DFT results

hexagonal IrAl3 intermetallic [P63/mmc], cobalt on the iridium site, doped with 12.5% cobalt by HISS => density of states within about 0.4 eV of the Fermi level 0.157 states/eV per atom
GeSbTe3, two-dimensional (2D) nanosheet by PBEsol => density of states within about 0.4 eV of the Fermi level 0.505 states/eV per atom
2H-Se2Ta, tellurium on the tantalum site, 1/8 substitution by rVV10 (remark: doubtful: the cells may differ in a second way, such as a distortion that only some of them made, so their differences needn't come from the stated change) => density of states within about 0.4 eV of the Fermi level 0.577 states/eV per atom
orthorhombic Zr2CoNiSi2 (zirconium cobalt nickel silicide) [Pmc21] by r2SCAN => density of states within about 0.4 eV of the Fermi level 0.617 states/eV per atom, energy of mixing from ZrCoSi and ZrNiSi in the Pnma structure 9.895 meV/atom